Task: estimate the PBEsol result for a substitutional nickel impurity at the germanium site in zinc-blende GeSi (space group F-43m, no. 216) (ordered structure, neutral charge state) (remark: rough, as its electronic state depends on the k-points; the force constants are rough).
Answer: on-site IFC of Ni (softest axis) 10.5 eV/Å², on-site force constant of Ni along the intermediate principal axis 10.5 eV/Å² and Ni self-force constant along the stiffest principal axis 16.4 eV/Å²

Q: What does HSE06 give for a substitutional nickel impurity at the silicon site in 3C-carborundum (space group F-43m, no. 216) (q = +2) (remark: from a small supercell, whose images affect the defect strongly)?
A: The diagonal element of the isotropic on-site force-constant matrix of Ni is 16.5 eV/Å².

Task: estimate the r2SCAN result for a substitutional nickel impurity at the magnesium site in B1 magnesium monoxide (q = +2).
Answer: diagonal element of the isotropic on-site force-constant matrix of Ni 29.4 eV/Å²

Q: What does PBEsol give for an interstitial nickel atom in zinc-blende boron monophosphide (neutral charge state)?
A: The diagonal element of the isotropic on-site force-constant matrix of Ni is 6.9 eV/Å².

Task: estimate the PBEsol result for interstitial Ni in diamond-cubic Ge (space group Fd-3m) (neutral) (remark: the host's gap nearly or wholly closes in this functional; rough, as an atom is too loosely held to be harmonic; sensitive to a small gap between the defect's levels).
Answer: on-site IFC of Ni (softest axis) 0.6 eV/Å², on-site force constant of Ni along the intermediate principal axis 5.0 eV/Å² and Ni self-force constant along the stiffest principal axis 5.0 eV/Å²

Task: estimate the r2SCAN result for an interstitial nickel atom in diamond (carbon) (neutral charge state).
Answer: on-site IFC of Ni (softest axis) 8.1 eV/Å², on-site force constant of Ni along the intermediate principal axis 53.4 eV/Å² and Ni self-force constant along the stiffest principal axis 53.4 eV/Å²

Task: estimate the r2SCAN result for interstitial Ni in wurtzite AlN (space group P63mc) (charge +2, 2 unpaired electrons).
Answer: on-site IFC of Ni (softest axis) 13.2 eV/Å², on-site force constant of Ni along the intermediate principal axis 20.8 eV/Å² and Ni self-force constant along the stiffest principal axis 20.8 eV/Å²